We ran DFT (r2SCAN) on PbTiO3 (P21/m) (+3% biaxial strain in the (100) plane, other dimensions held) and found that its strain energy per atom is 11.14 meV/atom and its average in-plane stress (tensile positive) is 3.684 GPa.

When VPd3Se4 (P-43m) (on the lattice of VNi3Se4) is calculated with DFT (PBEsol) (remark: without LO-TO splitting), the highest phonon wavenumber at q = 0 (without LO–TO splitting) is 285 cm⁻¹.